DFT results

At the GGA-PBEsol level, a 4-atom Sn cluster on bare cubic TaN(100), distorted (lowest form found, unreacted with the surface) (remark: the same calculation in r2SCAN+rVV10 missed its lab check; a soft, vacancy-free slab, unlike the real crystal) shows an E$_b$/n relative to isolated adatoms (positive = attractive) of 0.04 eV, a ΔE for detaching one adatom to infinite separation on the surface of 0.06 eV and a binding energy relative to separate adsorbed clusters of 2 and 2 atoms (positive if bound) of -0.03 eV. At the r2SCAN+rVV10 level, a 3-atom Ir cluster on Ru(0001), with a full layer of H in fcc hollows (lowest-energy motif found, surface reactions not excluded) (remark: this method missed its lab check; it reacts with the surface, and a lower structure may well be missing) shows an E$_b$/n relative to isolated adatoms (positive = attractive) of 0.75 eV, an E/atom above the bulk metal of 1.27 eV and an E$_{bind}$ per atom, free-atom reference (positive = stable) of 6.31 eV. According to GGA-PBEsol, Nb cluster with 2 atoms on W(110) (lowest-energy structure found, unreacted with the surface) (remark: the same calculation in r2SCAN+rVV10 missed its lab check) has an E$_b$/n relative to isolated adatoms (positive = attractive) of 0.25 eV, a ΔE for detaching one adatom to infinite separation on the surface of 0.49 eV and an E/atom above the bulk metal of 0.37 eV. According to r2SCAN+rVV10, Ir_5/α-cristobalite SiO$_2$(101) with 4.9 single Si–OH groups per nm² (lowest-energy structure found, unreacted with the surface) (remark: this method missed its lab check; may include a change of the surface itself; rests on an intact structure that is metastable against reacting with the surface) has an E$_b$/n relative to isolated adatoms (positive = attractive) of 2.70 eV, a ΔE for detaching one adatom to infinite separation on the surface of 3.20 eV, an E/atom above the bulk metal of 3.56 eV, an E$_{bind}$ per atom, free-atom reference (positive = stable) of 4.02 eV and a binding energy relative to separate adsorbed clusters of 3 and 2 atoms (positive if bound) of 3.93 eV.